Task: estimate the r²SCAN+rVV10 result for HfZr5N3 (hafnium zirconium nitride) [Cmmm].
Answer: volume 15.9 Å^3/atom

Q: What does DFT (r2SCAN) give for CdZn4Se5 (cadmium zinc selenide) [I-4m2]?
A: The volume is 23.9 Å^3/atom.

Q: What does r²SCAN, from the Fermi surface give for CoGa4Al intermetallic [I4/mcm]?
A: The mean plasma energy ħω_p is 2.94 eV.

Q: What does Boltzmann equation in r²SCAN give for orthorhombic antiperovskite Ca3GeO [Pnma]?
A: The relative coherence contribution to the lattice thermal conductivity at 300 K (BTE, r2SCAN) is 15.27 %, the maximum-to-minimum directional phonon thermal conductivity ratio at 300 K from the r²SCAN functional is 1.12, the lowest directional κL at 300 K (r2SCAN) is 2.66 W/(m K), the mode-averaged phonon linewidth normalized by frequency at 300 K with the r2SCAN meta-GGA is 2.3 % and the direction-averaged lattice contribution to the thermal conductivity at 300 K from Boltzmann transport theory at the r2SCAN level is 2.85 W/(m K).

Task: estimate the DFT (r2SCAN) result for Zr4BN2 [R-3m].
Answer: ρ 6.63 g/cm³, energy relative to competing phases 49 meV atom⁻¹, cohesive energy (E_coh) 6.84 eV per atom and N(EF) 0.55 per eV per atom

Q: What does r²SCAN+rVV10 give for the (0001) potassium sulphite surface [P-3m1]?
A: The E_vac − E_VBM is 3.65 eV.

Task: estimate the G0W0@r²SCAN result for L21 Ni2HfAl.
Answer: G0W0 electron lifetime at 2 eV 7.1 fs, G₀W₀ IMFP for 2 eV electrons 3.7 nm, G₀W₀ IMFP for 5 eV electrons 1.4 nm, τh at 2 eV (G₀W₀) 4.1 fs and inelastic mean free path (IMFP) of 2 eV holes from G₀W₀ 0.6 nm

Task: estimate the DD-r²SCANH with spin-orbit coupling result for In2TeS4 [C2/m].
Answer: computed band gap 1.49 eV

Task: estimate the DFT (r2SCAN) result for Sc3Ni4Ge4 (scandium nickel germanide) [Immm].
Answer: electron–phonon coupling constant times mean square phonon energy (r2SCAN, including any spin–orbit correction) 131 meV² and ω_log (r2SCAN, with any SOC correction) 18.7 meV

Q: What does DFT (r2SCAN) give for La3Cu2Ge4 (lanthanum copper germanide) [P-62m]?
A: The average interband ε2 from 800 to 2500 nm is 22.4, the volume-normalized absorption cross-section of a small spherical particle in water, averaged over λ = 700–1350 nm is 4.3 μm² per μm³ and the volume-normalized absorption cross-section of a small spherical particle in water, averaged over λ = 400–700 nm is 14.7 μm² per μm³.

Q: What does DFT (r2SCAN) give for Zr3SiO8 [I-42m]?
A: The shear modulus G is 40 GPa and the E-modulus is 114 GPa.

Task: estimate the DFT (r2SCAN) result for HfTiZnN [P63mc].
Answer: volume 14.3 Å^3/atom

Q: What does HSE06 with spin-orbit coupling where it matters, averaged at 300 K, over all directions give for InGa3N4 (indium gallium nitride) [Cm]?
A: The HSE06 mean hole effective mass mh* is 1.07 m0.

Task: estimate the r²SCAN, from the optical spectrum result for LaMg2Bi2 intermetallic [P-3m1].
Answer: plasma frequency ωp of the free electrons 3.25 eV

Q: What does AMSET (on r²SCAN's bands) give for Bi4(P2Se6)3 [P21/c]?
A: The electron mobility in the photodiode is 3.3 cm²/(V s) and the hole drift mobility in the photodiode is 3.3 cm²/(V s).

Q: What does derived from AMSET without the carriers' screening of phonons (r²SCAN's bands fitted to HSE06's, with spin-orbit coupling), and from the phonons' Boltzmann equation (r²SCAN+rVV10) give for CdBe4Te5 (cadmium beryllium telluride) [I-4m2]?
A: The dimensionless figure of merit at 900 K, optimised over electron concentration, with the phonon thermal conductivity scaled from 300 K is 0.496.

Task: estimate the r²SCAN+rVV10 result for NdCuOTe [P4/nmm].
Answer: ρ 7.47 g/cm³ and energy relative to competing phases 19 meV atom⁻¹

Q: What does hybrid DFT (HSE06) give for Ag2HgSiS4 [Pmn21]?
A: The computed direct gap Eg^dir is 1.68 eV.

Q: What does Boltzmann equation in the hybrid HSE06 give for ZnBeO2 (zinc beryllium oxide) [I-42d]?
A: The relative weight of the Wigner coherence term in κ_lat at 300 K (BTE with the HSE06 hybrid functional) is 1.21 %, the ratio of maximum to minimum directional lattice thermal conductivity at 300 K from the Boltzmann transport equation with HSE06 is 1.16, the lowest principal lattice thermal conductivity (LTC) at 300 K from an HSE06 phonon BTE calculation is 23.82 W/(m K), the average phonon linewidth-to-frequency ratio at 300 K from the Boltzmann transport equation with HSE06 is 0.88 % and the average lattice thermal conductivity at 300 K (HSE06) is 26.32 W/(m K).

Q: What does hybrid DFT (HSE06) give for zincblende magnesium selenide [F-43m]?
A: The computed direct gap Eg^dir is 3.67 eV.
Measurements on MgSe (F-43m) find a band gap of 4.0 eV (zincblende).

Task: estimate the r²SCAN, Reuss's bound at 300 K result for RuSi2 [Cmce].
Answer: r2SCAN Reuss-averaged bulk modulus at 300 K 193.7 GPa

Task: estimate the r²SCAN+rVV10 result for the (111) A15 Zr3Au surface.
Answer: work function φ 3.50 eV

Task: estimate the DFT (PBEsol) result for Ni3Rh5 intermetallic [Cmmm].
Answer: K0 256 GPa

Q: What does hybrid DFT (HSE06) give for Ba3In2O5F2 [I4/mmm]?
A: The computed band gap is 3.21 eV.